DFT results

rMS-RPBEl run on monoclinic BiCa2P2Pb2SbSr2 [Cm, #8] (remark: doubtful) finished: directionally averaged hole effective mass (harmonic mean) = 0.645 m_0
BLYP run on Sb2Te5 [Fdd2] (remark: doubtful) finished: directionally averaged hole effective mass (harmonic mean) = 1.277 m_0
DFT-r2SCAN run on LaSeO3F [P-1] finished: directionally averaged hole effective mass (harmonic mean) = 2.217 m_0
DFT-r2SCAN run on Al2Si2SO5 [Cm] (remark: doubtful) finished: directionally averaged hole effective mass (harmonic mean) = 2.116 m_0
mBJ run on trigonal NaScTe2 [P-3m1, #164] finished: directionally averaged hole effective mass (harmonic mean) = 0.347 m_0
mTASK run on cubic SrGa2O4 (strontium gallate) [Fd-3m, #227] finished: directionally averaged hole effective mass (harmonic mean) = 3.021 m_0
TASK run on hexagonal CCaFLiO3 [P-6m2, #187] (remark: doubtful) finished: directionally averaged hole effective mass (harmonic mean) = 1.599 m_0
DFT-r2SCAN run on rhombohedral AsAuBa2 [R-3m, #166] (remark: doubtful) finished: directionally averaged hole effective mass (harmonic mean) = 1.170 m_0